Computed values

MoP [P-6m2], interstitial tantalum atom; optB86b-vdW on r²SCAN geometries (remark: not checked against measurements; it pushes an atom of Mo off its site); solution energy of Ta relative to bulk Ta 6.82 eV
non-crystalline MgAl2O4, one H2O molecule, at one cell's lowest site, centred 2.18 Å from the nearest atom of the undisturbed glass, closest contact H to O 1.65 Å; rev-vdW-DF2 on r²SCAN+rVV10 geometries (remark: not checked against measurements; a learned potential made the glass; bonds of the glass change; for the intact gas, which may also react with the glass); solution energy (relative to the free gas, negative if bound) -0.60 eV
interstitially incorporated Si in amorphous Hf41Si11N48, relaxed from the largest voids, mean over sites; DFT-r2SCAN (remark: not checked against measurements; a learned potential made the glass); solution energy relative to bulk Si 0.93 eV
W [Pm-3n], interstitial Ni; RPBE on r²SCAN geometries (remark: not checked against measurements); solution energy of Ni relative to bulk Ni 4.62 eV
amorphous SiO2 with one OH group to six Si (modelled as Si36O75H6), one NO molecule, at one cell's lowest site, centred 3.09 Å from the nearest atom of the undisturbed glass, closest contact N to H 2.79 Å; rev-vdW-DF2 on r²SCAN+rVV10 geometries (remark: not checked against measurements; the glass is a bond-switching model; the search can miss sites where the gas takes an electron or reacts); solution energy (relative to the free gas, negative if bound) -0.28 eV
NbAl3 [I4/mmm], gallium substituting for niobium, rich limits set by the pure elements or spontaneous vacancies, ignoring other compounds; PBEsol on r²SCAN geometries (remark: not checked against measurements); Ga impurity formation energy in the Nb-rich limit, referenced to bulk Ga 3.25 eV; Ga impurity formation energy in the Al-rich limit, referenced to bulk Ga 1.56 eV
an extra Rh atom in amorphous Ta2O5, charge +1, Fermi level at mid-gap, mean over cells' lowest sites; PBEsol on r²SCAN geometries (remark: not checked against measurements; a learned potential made the glass); solution energy relative to bulk Rh 1.67 eV; solution energy referenced to the isolated Rh atom -5.00 eV
interstitially incorporated Ge in amorphous W36Si14N50, relaxed from the largest voids, mean over sites; PBEsol on r²SCAN geometries (remark: not checked against measurements; a learned potential made the glass; the glass settled further at some sites); solution energy relative to bulk Ge 0.32 eV
Mo [Im-3m], I bound to a monovacancy, I next to 14 Mo, including the vacancy's formation, I taken from HI with release of H2; r²SCAN+rVV10 on rescaled r²SCAN geometries (remark: not checked against measurements); solution energy E_sol excluding zero-point energy 3.37 eV; E_sol incl. r2SCAN ZPE 3.39 eV
NiSi [Pnma], Bi on Si's site, rich limits set by the pure elements or spontaneous vacancies, ignoring other compounds; DFT-r2SCAN (remark: not checked against measurements); Bi impurity formation energy in the Ni-rich limit, referenced to bulk Bi 2.04 eV; Bi impurity formation energy in the Si-rich limit, referenced to bulk Bi 2.99 eV
PtAl2 [Fm-3m], Ni on Pt's site, rich limits set by the pure elements or spontaneous vacancies, ignoring other compounds; DFT-r2SCAN (remark: not checked against measurements); Ni impurity formation energy in the Pt-rich limit, referenced to bulk Ni 1.64 eV; Ni impurity formation energy in the Al-rich limit, referenced to bulk Ni -1.26 eV
Ni2Al3 [P-3m1], Cl bound to the Ni vacancy, Cl next to 4 Al, including the vacancy's formation, Cl taken from HCl with release of H2, removed Ni referred to the pure element; PBEsol on rescaled r²SCAN geometries (remark: not checked against measurements); solution energy E_sol excluding zero-point energy 3.35 eV; E_sol incl. r2SCAN ZPE 3.34 eV